Computed values

ωB97X-D3(BJ) gives the transition state for C$_{6}$H$_{5}$NH$_{2}$ + SiF(OSiH$_{3}$)$_{3}$ → HF + Si(OSiH$_{3}$)$_{3}$(NHC$_{6}$H$_{5}$) in the gas phase (singlet path; second reactant: a molecular model of a fluoride; surface modeled: silica) a forming Si–N bond length of 1.86 angstrom and a forming-bond Si-N Mayer BO of 0.83. B3LYP-D4/C-PCM gives the first intermediate in the aqueous cleavage of the Si-N bond of Si(OSiH3)2(NH2)-NHSiH3 (a cluster model of silicon oxynitride) by HF2⁻ (3 further explicit waters, etchant at 1 mol/L, associative path; at this point: adduct) an interatomic distance r(Si-N) for the bond to the departing group of 1.729 angstrom, a Si–F bond distance (new bond) of 1.742 angstrom and an angle between the newly bound group and the leaving group at the reaction center of 90 deg. ωB97X-D3(BJ) predicts that the transition state of the gas-phase reaction HN(CH3)2 + SiH(NH2)3 → H2 + Si(NH2)3(N(CH3)2) (singlet path; second reactant: a molecular model of a hydride on nitride; surface modeled: silicon nitride) has a forming Si–N bond length of 1.87 angstrom and a forming-bond Si-N Mayer BO of 0.69. B3LYP-D4/C-PCM predicts that the third transition state in the aqueous cleavage of the Si-N bond of Si(NH2)3-NH2 (a cluster model of silicon nitride) by water (helped by H2PO4⁻) (3 further explicit waters, etchant at 1 mol/L, associative path; at this point: Si-O forms) has an interatomic distance r(Si-N) for the bond to the departing group of 1.972 angstrom, an imag. freq. (abs. value) of 116 1/cm, a forming Si–O bond distance of 2.261 angstrom and an entering group–reaction centre–leaving group angle of 84 deg. ωB97X-D3(BJ) predicts that the transition state of the gas-phase ligand exchange Si(CH3)3(N(CH3)2) + Al(CH3)3 → Si(CH3)4 + Al(N(CH3)2)(CH3)2 (reaction path with spin multiplicity 1) has a r(Si–N) for the bond being broken of 2.08 angstrom, a Si-N Mayer bond order (breaking bond) of 0.54, a r(Al–C) for the bond being broken of 2.12 angstrom, an Al-C Mayer bond order (breaking bond) of 0.56, a forming Si–C bond length of 2.22 angstrom and a forming-bond Si-C Mayer BO of 0.59. B3LYP-D4/C-PCM predicts that the second intermediate in the aqueous cleavage of the Si-N bond of Si(NHSiH3)2(OH)-NHSiH3 (a cluster model of silicon nitride) by HF with H3O⁺ (3 further explicit waters, etchant at 1 mol/L, its parts already together, associative path; at this point: adduct) has an interatomic distance r(Si-N) for the bond to the departing group of 1.958 angstrom, a Si–F bond distance (new bond) of 1.715 angstrom and an angle between the newly bound group and the leaving group at the reaction center of 177 deg. B3LYP-D4/C-PCM gives the third transition state for Si–N bond cleavage by aqueous OH⁻ in the silicon nitride cluster model Si(NH$_{2}$)$_{2}$(OH)-NH$_{2}$ (3 further explicit waters, etchant at 1 mol/L, associative path; at this point: Si-N breaks) an interatomic distance r(Si-N) for the bond to the departing group of 2.443 angstrom and an imag. freq. (abs. value) of 162 1/cm. B3LYP-D4/C-PCM gives the third TS of aqueous Si–N bond scission by NH$_{3}$ in Si(NH$_{2}$)$_{3}$-N(SiH$_{3}$)$_{2}$ (a molecular model of silicon nitride) (3 further explicit waters, etchant at 1 mol/L, associative path; at this point: Si-N breaks and H transfer) an interatomic distance r(Si-N) for the bond to the departing group of 2.676 angstrom and an imag. freq. (abs. value) of 128 1/cm.